First-principles data

formula	space group	theory	ΔE_mix vs. C2/c SrSe₂ and C2/c CaSe₂ [meV/atom]
ordered Sr₀.₂₅Ca₀.₇₅Se₂	P2	OFR2	3.668